Compound & Case & Functional & Remark & Result \\
\hline
a Ga vacancy near the interface of Si3N4 on the polar faces of Al0.25Ga0.75N & 3.2 Å into the Al0.25Ga0.75N from interface 1, the metal face, (0001), of Al0.25Ga0.75N against Si3N4, at a site bonded to 4 N & HSE06 hybrid DFT & one site in one model; a broken-symmetry spin state; this method missed its lab check & disproportionation energy U_eff for 2 D^q → D^(q+1) + D^(q−1), q = 0 0.68 eV \\
N on Si's site near the interface of pseudomorphic Si0.75Ge0.25 on Si(001) & 7.9 Å deep in Si₀.₇₅Ge₀.₂₅ from interface 1, site coordinated by 1 Ge and 3 Si & HSE06 hybrid DFT & one site in one model; this method missed its lab check & disproportionation energy U_eff for 2 D^q → D^(q+1) + D^(q−1), q = 0 0.42 eV \\
Al vacancy near the interface of pseudomorphic Al₀.₂₅Ga₀.₇₅N on GaN(0001) & 1.6 Å into Al₀.₂₅Ga₀.₇₅N off interface 1, where GaN presents its Ga face (0001) to Al₀.₂₅Ga₀.₇₅N, 4×N coordination & TASK & one site in one model; the defect moves or rebonds away from this site; a broken-symmetry spin state; the same calculation in HSE06 missed its lab check & disproportionation energy U_eff for 2 D^q → D^(q+1) + D^(q−1), q = +2 -0.96 eV; disproportionation energy U_eff for 2 D^q → D^(q+1) + D^(q−1), q = +1 0.35 eV \\
oxygen vacancy (V_O) in the vicinity of the HfO₂/GaAs(110) interface & a-HfO₂ region, 2.0 Å from interface 1 (top face of GaAs(110) facing HfO₂), 3-fold coordinated to Hf & HISS & one site in one model; the same calculation in HSE06 missed its lab check & disproportionation energy U_eff for 2 D^q → D^(q+1) + D^(q−1), q = 0 1.05 eV; disproportionation energy U_eff for 2 D^q → D^(q+1) + D^(q−1), q = -1 -0.64 eV \\
N replacing O near the interface of an amorphous SiO₂ layer on amorphous InGaZnO₄ & site with 1 Ga and 2 In neighbors in amorphous InGaZnO₄, 1.3 Å away from interface 1 & r2SCAN meta-GGA & one site in one model; includes a wider rearrangement of the stack; a lower state of another sort isn't counted; not converged with the cell's size; an unsure charge correction; the same calculation in HSE06 missed its lab check & disproportionation energy U_eff for 2 D^q → D^(q+1) + D^(q−1), q = +4 0.67 eV \\
silicon vacancy close to the Si(001)/Si₂N₂O interface & 3.5 Å into Si from interface 2, 4-fold Si-coordinated site & TASK & one site in one model; a nearby site is lower; a lower state of another sort isn't counted; includes a wider rearrangement of the stack; the carrier is trapped on other atoms nearby; not converged with the cell's size; the same calculation in HSE06 missed its lab check & disproportionation energy U_eff for 2 D^q → D^(q+1) + D^(q−1), q = -1 0.12 eV \\
interstitial N near the interface of SiO2 on Si3N4 & 1.1 Å into the amorphous SiO2 from interface 2, bonded to 1 N + 1 Si at charge +1, bonded to 3 Si at charge -3 & r2SCAN meta-GGA & one site in one model; includes a wider rearrangement of the stack; the defect moves or rebonds away from this site; not converged with the cell's size; the same calculation in HSE06 missed its lab check & disproportionation energy U_eff for 2 D^q → D^(q+1) + D^(q−1), q = -1 2.93 eV \\
near-interface V_Ga, fully strained (pseudomorphic) Al₀.₅Ga₀.₅N on GaN(0001) & 1.6 Å into Al₀.₅Ga₀.₅N off interface 1, where GaN presents its Ga face (0001) to Al₀.₅Ga₀.₅N, 4×N coordination & HSE06 hybrid DFT & one site in one model; this method missed its lab check & disproportionation energy U_eff for 2 D^q → D^(q+1) + D^(q−1), q = -1 0.38 eV; disproportionation energy U_eff for 2 D^q → D^(q+1) + D^(q−1), q = -2 0.42 eV \\
interstitial oxygen close to the interface of o-Hf₀.₅Zr₀.₅O₂(100) with amorphous Al₂O₃ & 0.6 Å into the orthorhombic Hf0.5Zr0.5O2 from interface 1, bonded to 1 Al + 1 Hf + 1 O + 1 Zr at charge +2, bonded to 1 Al + 1 Hf + 1 Zr at charge -2 & TASK & one site in one model; the defect moves or rebonds away from this site; the same calculation in HSE06 missed its lab check & disproportionation energy U_eff for 2 D^q → D^(q+1) + D^(q−1), q = +1 0.03 eV; disproportionation energy U_eff for 2 D^q → D^(q+1) + D^(q−1), q = 0 0.83 eV; disproportionation energy U_eff for 2 D^q → D^(q+1) + D^(q−1), q = -1 -0.06 eV \\
interstitial oxygen near the interface between amorphous HfO₂ and monolayer MoS₂ & 0.0 Å into the monolayer MoS2 from interface 2, bonded to 1 Hf + 1 S at charge 0, bonded to 1 Hf + 1 S at charge -2 & TASK & one site in one model; includes a wider rearrangement of the stack; not converged with the cell's size; the same calculation in HSE06 missed its lab check & disproportionation energy U_eff for 2 D^q → D^(q+1) + D^(q−1), q = -1 0.13 eV \\
an O vacancy near the interface of Al2O3 on Si(001) & 2.3 Å into the amorphous Al2O3 from interface 2, the lower (001) face of Si against Al2O3, at a site bonded to 3 Al & r2SCAN meta-GGA & one site in one model; includes a wider rearrangement of the stack; not converged with the cell's size; a lower structure may be missing; the same calculation in HSE06 missed its lab check & disproportionation energy U_eff for 2 D^q → D^(q+1) + D^(q−1), q = +1 0.05 eV \\
interstitial hydrogen near the interfaces of a ZrO₂/SiO₂ bilayer dielectric on Si(001) & 0.7 Å into the amorphous SiO2 from interface 1, the upper (001) face of Si against SiO2, bonded to 2 Si at charge +1, bonded to 1 Zr at charge -1 & HSE06 hybrid DFT & one site in one model; its rebonding leaves an atom further out short of a bond; its depth differs with its charge; this method missed its lab check & disproportionation energy U_eff for 2 D^q → D^(q+1) + D^(q−1), q = 0 -1.30 eV \\
single N-for-O substitution in an amorphous oxide with cation composition In:Ga:Zn = 1:1:4 & mean across sites & HSE06 hybrid DFT & a learned potential made the glass; not checked against measurements, and a related check on crystals missed; a single hole may be bound too weakly & correlation energy U 0.19 eV \\
O_i defect in amorphous In-Ga oxide, cation ratio In:Ga = 1:1 & at a site where it rests at charge 0 as a peroxide ion, with O bonded to Ga at 1.89 Å, In at 2.21 Å, and O bonded to In at 2.15 Å, Ga at 2.27 Å, In at 2.37 Å & r2SCAN meta-GGA & a learned potential made the glass; not checked against measurements, and a related check on crystals missed; a single hole may be bound too weakly; one site in one model & correlation energy U 0.31 eV \\
C replacing Si near the SiO₂/4H-SiC interfaces on both polar faces (model 3) & interface 1, 4H-SiC (0001) (Si face)/amorphous SiO₂, d = 1.7 Å into the SiO₂, site bonded to 4 O atoms & TASK & one site in one model; the same calculation in HSE06 missed its lab check & disproportionation energy U_eff for 2 D^q → D^(q+1) + D^(q−1), q = -1 -2.29 eV \\
interstitial O near the interface of amorphous Al2O3 on amorphous In3GaZn2O8 & 2.9 Å into the amorphous Al2O3 from interface 2, bonded to 2 Al + 1 In at charge +2, bonded to 2 Al + 1 Zn at charge -2 & r2SCAN meta-GGA & one site in one model; includes a wider rearrangement of the stack; the defect moves or rebonds away from this site; not converged with the cell's size; its depth differs with its charge; the same calculation in HSE06 missed its lab check & disproportionation energy U_eff for 2 D^q → D^(q+1) + D^(q−1), q = -1 -0.75 eV \\